Computed values

AlN, nearest-neighbor Ca_Al–Li_Al pair, charge 0, spin 1/2, about C1 symmetry, nucleus: Al with 4 N at 1.84 to 1.99 Å, 1.99 Å from the atom with the most spin; r2SCAN on HSE06 geometries (remark: the isotropic part lacks core polarization); isotropic ²⁷Al hyperfine coupling a -6.59 MHz; axial ²⁷Al hyperfine coupling b (A∥ = a + 2b) 1.73 MHz
alpha-Al2O3 (R-3c, no. 167), nearest-neighbor Cl_O–Cl_O pair, charge +1, spin 1/2, about C1 symmetry, nucleus: Al with 3 O at 1.78 to 1.80 Å, part of the defect and with the most spin; PBEsol on HSE06 geometries (remark: this charge is never the stable one; the isotropic part lacks core polarization); isotropic ²⁷Al hyperfine coupling a 1061 MHz; axial ²⁷Al hyperfine coupling b (A∥ = a + 2b) 32.3 MHz